DFT results

Q: What does DFT-r2SCAN give for ScVGaAs [No. 31] (remark: doubtful: it includes the strain energy of another functional's geometry)?
A: The enthalpy of formation is -0.6 eV/atom.

Task: estimate the DFT-PBEsol result for AlGaP₂ [No. 115] ((3,3) superlattice).
Answer: mass density 3.247 g cm⁻³, mean nearest-neighbour distance 2.361 angstrom, lattice parameter along the a axis 3.859 angstrom, unit-cell edge length c 16.34 angstrom, average bond length from Al to its 4 closest atoms 2.365 angstrom and average bond length from Ga to its 4 closest atoms 2.358 angstrom

Q: What does DFT-r2SCAN give for HfZrTi₂N₄ [No. 8] ((1,1) superlattice)?
A: The average bond length from Hf to its 6 closest atoms is 2.203 angstrom and the average bond length from Zr to its 6 closest atoms is 2.246 angstrom.

Task: estimate the MACE-MPA-0 (machine-learned potential) result for TaNbC₂ [No. 187].
Answer: bulk modulus K 311 GPa

Task: estimate the DFT-PBEsol result for PtAgCu₂ [No. 123].
Answer: lattice parameter along the a axis 4.329 angstrom, unit-cell edge length c 2.883 angstrom, mass density 13.22 g cm⁻³, mean nearest-neighbour distance 2.600 angstrom and average bond length from Pt to its 14 closest atoms 2.772 angstrom

Task: estimate the PBE+D3(BJ) result for a freestanding sheet of Y₂Te₂Se.
Answer: computed minimum vertical band gap 1.481 eV

Q: What does DFT-PBEsol give for HfZr₃N₄ [No. 65]?
A: The enthalpy of formation is -2.0 eV/atom.

Task: estimate the rVV10 result for SnGeSeTe [No. 6].
Answer: harmonic mean of the directional hole effective masses 0.289 m_e